Simulation summary

Formula & Symmetry & System & Theory & Remark & Result \\
\hline
ZnAuPt & No. 107 & - & PET-OMat-S (machine-learned potential) & - & formation energy -0.29 eV per atom \\
Y2TeSeF2 & No. 12 & - & DFT-PBEsol & without LO-TO splitting & highest zone-center phonon 433 cm⁻¹ \\
RbInO2 & R3m & on the lattice of KInO2 & hybrid DFT (HSE06) & - & calculated smallest direct gap 4.213 eV \\
Ga2Cu2SeTe3 & No. 5 & - & DFT-PBEsol & - & elastic Debye temperature 243.2 K \\
InZrLiCa & No. 216 & - & hybrid DFT (HSE06) & - & bulk modulus 52 GPa \\
Sc2CuLiS4 & No. 121 & - & SevenNet-0 (machine-learned potential) & - & shear modulus (Hill average) 15.18 GPa; Young's modulus (Hill average) 41.31 GPa; elastic constant C11 62.67 GPa; elastic constant C12 45.77 GPa; elastic constant C13 41.63 GPa; elastic constant C33 62.47 GPa \\
Co2LiSi & No. 225 & using the LiRh2Si cell parameters & MS1 & - & magnetic moment 0.00 μB per atom \\
Zn2BeMgSe4 & No. 160 & - & DFT-PBEsol & - & calculated smallest direct gap 1.785 eV \\